{"formula": "NaLiBe2P2 (11-20)", "sg": "P-3m1", "case": "film thickness 3.6 Å", "xc": "MS1", "electron affinity [eV]": 1.99}
{"formula": "Rb2HfF6 (11-20)", "sg": "P-3m1", "case": "film thickness 6.1 Å", "xc": "LDA", "electron affinity [eV]": 1.44}